| Compound | Method | Charge on the aluminum centre in the product by Hirshfeld partitioning [e] | Charge on the silicon centre in the product by Hirshfeld partitioning [e] |
|---|---|---|---|
| gas-phase insertion Al(CH3CH(CH3)O)(CH3)2 + SiHCl → Al(CH3CH(CH3)O)(SiHClCH3)(CH3) | ωB97X-D3(BJ) | 0.51 | 0.19 |